amorphous Al2O3 with 7.2 OH per nm², reaction [C2H3O2]* + MoOCl4 → Cl* + [C2H3O2]MoOCl3* at a full inhibitor layer of acetic acid (bound by AcOH + OH* → C2H3O2* + H2O; 5.4 per nm²), 1.11 nm² cell | optB88-vdW//r2SCAN+rVV10 (remark: not checked against measurements; an unconfirmed saddle; one patch of a glass that a learned potential made; other bonds change too; the reference layer relaxed to a lower form; the slab has a lower form) | ΔE‡ relative to the separated reactants 1.04 eV | Ea from the adsorbed state 2.03 eV
bare Ru(0001), reaction MoO2Cl2 → MoOCl2* + O* at a full inhibitor layer of butylphosphonic acid (bound by BuPO3H2 → PC4H10O3* + ½ H2; 5.7 per nm²), 1.57 nm² cell | r2SCAN+rVV10 (remark: not checked against measurements; an inhibitor lifts off the surface, over an unknown barrier; includes a rearrangement of the surface; other bonds change too; the inhibitors move aside, over an unknown barrier; the reference layer relaxed to a lower form; the top may be a constrained point on the way into the layer) | ΔE‡ relative to the separated reactants 1.76 eV | inhibitor-induced shift in transition-state energy (inhibited minus uninhibited surface, each at its best site) 4.82 eV